Q: What does HSE06 give for chalcopyrite BeSnP$_2$?
A: The computed band gap is 1.6 eV.

Q: What does HSE06 give for Li2Zn3SnS6 (P-421m)?
A: The computed band gap is 3.0 eV.

Q: What does HSE06 give for trigonal CuAl$_5$O$_9$ (P-3)?
A: The computed band gap is 2.8 eV.

Task: estimate the r2SCAN+rVV10 result for Al2Te2Se (Cc).
Answer: computed band gap 1.8 eV

Q: What does HSE06 give for K2CeY2Zr2O10 (I4/mmm)?
A: The computed band gap is 3.6 eV.

Q: What does HSE06 give for tetragonal Mg$_2$Zn$_5$O$_7$ (I4/mmm)?
A: The computed band gap is 3.3 eV.

Q: What does HSE06 give for orthorhombic Na$_2$Li$_2$ZnTeO$_6$ (Fddd)?
A: The computed band gap is 3.9 eV.

Q: What does HSE06 give for cubic Lu$_2$ZnSe$_4$ (Fd-3m)?
A: The computed band gap is 1.1 eV.

Q: What does r²SCAN give for B2 nickel beryllide (treated as non-magnetic)?
A: The computed band gap is 0.0 eV.

Task: estimate the HSE06 result for monoclinic CaGaGeN$_3$ (Cc).
Answer: computed band gap 3.9 eV

Q: What does HSE06 give for ilmenite-type lithium metaarsenate (R-3)?
A: The computed band gap is 5.9 eV.

Task: estimate the r²SCAN result for Ac2AlP3 (Pnma).
Answer: computed band gap 0.2 eV

Task: estimate the r²SCAN result for triclinic Ca$_3$N$_4$ (P-1).
Answer: computed band gap 0.4 eV

Q: What does HSE06 give for monoclinic Cu$_{12}$CdZn$_5$Ge$_5$PoSe$_{24}$ (C2)?
A: The computed band gap is 1.0 eV.

Q: What does r²SCAN give for tetragonal TaAu$_2$ (I4/mmm)?
A: The computed band gap is 0.0 eV.

Task: estimate the HSE06 result for orthorhombic MnIr$_2$Al$_4$ (Immm).
Answer: computed band gap 0.0 eV